{"formula": "TaVO5", "sg": "P21/m", "case": "(010) surface, 7.4 Å film", "xc": "r2SCAN meta-GGA", "mean distance to the nearest neighbour [Å]": 1.770, "distance between the film's outermost nuclei [Å]": 6.278, "shortest distance between two atoms [Å]": 1.609}